Computed values

vdW-DF-cx gives hafnium niobium indium carbide (HfNbInC) in P-3m1, #164 an electronic DOS in a window of about ±0.4 eV centered on the Fermi energy of 0.346 states/eV per atom.